PrRuSi2 (space group P21/m) was studied in r2SCAN, where its CIELAB lightness L* equals 72, its color coordinate a* equals -2, its b* coordinate in CIELAB colour space equals 2 and its chroma (C*_ab) equals 3.

NbPt12In3 (space group P4/mmm) was studied in r2SCAN, where its CIELAB lightness L* equals 84, its color coordinate a* equals -2, its b* coordinate in CIELAB colour space equals 5 and its chroma (C*_ab) equals 5.

Cu2MgGaS4 (space group I-42m) was studied in r2SCAN, where its CIELAB lightness L* equals 40, its color coordinate a* equals 0.00, its b* coordinate in CIELAB colour space equals -12 and its chroma (C*_ab) equals 12.

Y2Mg3Ag9 (space group C222) was studied in r2SCAN, where its CIELAB lightness L* equals 86, its color coordinate a* equals 3, its b* coordinate in CIELAB colour space equals 9 and its chroma (C*_ab) equals 10.

Within r2SCAN+rVV10, Y4SnTe2Se (space group P2/m) is found to have a CIELAB lightness L* of 63, a color coordinate a* of -2, a b* coordinate in CIELAB colour space of 1 and a chroma (C*_ab) of 2.

Within r2SCAN, La3Ru2 (space group R-3c) is found to have a CIELAB lightness L* of 78, a color coordinate a* of -1, a b* coordinate in CIELAB colour space of -1 and a chroma (C*_ab) of 1.

Within r2SCAN, In5Al (space group Cm) is found to have a CIELAB lightness L* of 95, a color coordinate a* of 0.00, a b* coordinate in CIELAB colour space of 0.00 and a chroma (C*_ab) of 0.00.

Within r2SCAN, ScTi2Co2 (space group P4/mbm) is found to have a CIELAB lightness L* of 78, a color coordinate a* of 1, a b* coordinate in CIELAB colour space of -2 and a chroma (C*_ab) of 2.

Within r2SCAN, Ca3PtIn3Sn2 (space group P-62m) is found to have a CIELAB lightness L* of 82, a color coordinate a* of -4, a b* coordinate in CIELAB colour space of 8 and a chroma (C*_ab) of 9.

Within r2SCAN, SrY2Ni4Ga2 (space group C2/m) is found to have a CIELAB lightness L* of 77, a color coordinate a* of 1, a b* coordinate in CIELAB colour space of -1 and a chroma (C*_ab) of 2.

Sr2ZnGa2 (space group C2/m) was studied in r2SCAN, where its CIELAB lightness L* equals 76, its color coordinate a* equals 1, its b* coordinate in CIELAB colour space equals 0.00 and its chroma (C*_ab) equals 1.

Sc2NiAl (space group Pmm2) was studied in r2SCAN, where its CIELAB lightness L* equals 74, its color coordinate a* equals -1, its b* coordinate in CIELAB colour space equals -4 and its chroma (C*_ab) equals 4.

Within r2SCAN, Sc6Rh5In (space group Immm) is found to have a CIELAB lightness L* of 67, a color coordinate a* of 11, a b* coordinate in CIELAB colour space of 8 and a chroma (C*_ab) of 14.

Within r2SCAN, Y2Ir2Al (space group C2/c) is found to have a CIELAB lightness L* of 73, a color coordinate a* of 4, a b* coordinate in CIELAB colour space of -1 and a chroma (C*_ab) of 4.

Ca2Ni3AlAs4 (space group P-4m2) was studied in r2SCAN, where its CIELAB lightness L* equals 68, its color coordinate a* equals -3, its b* coordinate in CIELAB colour space equals -4 and its chroma (C*_ab) equals 5.

Ca3GaSn12 (space group P4/mmm) was studied in r2SCAN, where its CIELAB lightness L* equals 93, its color coordinate a* equals 0.00, its b* coordinate in CIELAB colour space equals 2 and its chroma (C*_ab) equals 2.

Within r2SCAN, CaZrCo4P4 (space group P4/mmm) is found to have a CIELAB lightness L* of 73, a color coordinate a* of 2, a b* coordinate in CIELAB colour space of 0.00 and a chroma (C*_ab) of 2.

Nd5Co19B6 (space group P6/mmm) was studied in r2SCAN, where its CIELAB lightness L* equals 80, its color coordinate a* equals 1, its b* coordinate in CIELAB colour space equals 2 and its chroma (C*_ab) equals 3.

ZrZn2Al5 (space group I4/mmm) was studied in r2SCAN, where its CIELAB lightness L* equals 83, its color coordinate a* equals 6, its b* coordinate in CIELAB colour space equals -2 and its chroma (C*_ab) equals 6.

SrTcMnP2 (space group I-4m2) was studied in r2SCAN, where its CIELAB lightness L* equals 73, its color coordinate a* equals -2, its b* coordinate in CIELAB colour space equals 5 and its chroma (C*_ab) equals 6.

ordered Hf1.5Zr0.5N (space group P-3m1) was studied in r2SCAN, where its CIELAB lightness L* equals 73, its color coordinate a* equals -2, its b* coordinate in CIELAB colour space equals 3 and its chroma (C*_ab) equals 4.

HfZnGa6 (space group P4/mmm) was studied in r2SCAN, where its CIELAB lightness L* equals 90, its color coordinate a* equals 0.00, its b* coordinate in CIELAB colour space equals 2 and its chroma (C*_ab) equals 2.

Within r2SCAN, LaPt2In2 (space group I4/mmm) is found to have a CIELAB lightness L* of 69, a color coordinate a* of 11, a b* coordinate in CIELAB colour space of -5 and a chroma (C*_ab) of 12.

Zr2Au6In (space group C2/m) was studied in r2SCAN, where its CIELAB lightness L* equals 78, its color coordinate a* equals -1, its b* coordinate in CIELAB colour space equals 2 and its chroma (C*_ab) equals 2.

PdCu4Zn15 (space group P4/mmm) was studied in r2SCAN, where its CIELAB lightness L* equals 89, its color coordinate a* equals 1, its b* coordinate in CIELAB colour space equals 2 and its chroma (C*_ab) equals 2.

LaPd2In2 (space group I4/mmm) was studied in r2SCAN, where its CIELAB lightness L* equals 77, its color coordinate a* equals 7, its b* coordinate in CIELAB colour space equals 9 and its chroma (C*_ab) equals 11.

Within r2SCAN, YPtP (space group P63/mmc) is found to have a CIELAB lightness L* of 69, a color coordinate a* of -1, a b* coordinate in CIELAB colour space of 4 and a chroma (C*_ab) of 4.

Within r2SCAN, Sc2ZnSb (space group Amm2) is found to have a CIELAB lightness L* of 70, a color coordinate a* of -1, a b* coordinate in CIELAB colour space of -3 and a chroma (C*_ab) of 3.

Within r2SCAN, Zr2Rh3In2 (space group R-3m) is found to have a CIELAB lightness L* of 75, a color coordinate a* of 0.00, a b* coordinate in CIELAB colour space of 7 and a chroma (C*_ab) of 7.

Ca3Y3Ge4 (space group Amm2) was studied in r2SCAN, where its CIELAB lightness L* equals 72, its color coordinate a* equals -1, its b* coordinate in CIELAB colour space equals -1 and its chroma (C*_ab) equals 2.

MnCoAl2 (space group I4/mmm) was studied in r2SCAN, where its CIELAB lightness L* equals 78, its color coordinate a* equals 3, its b* coordinate in CIELAB colour space equals 2 and its chroma (C*_ab) equals 3.

Sc2AlB6 (space group Pbam) was studied in r2SCAN, where its CIELAB lightness L* equals 71, its color coordinate a* equals 0.00, its b* coordinate in CIELAB colour space equals 0.00 and its chroma (C*_ab) equals 0.00.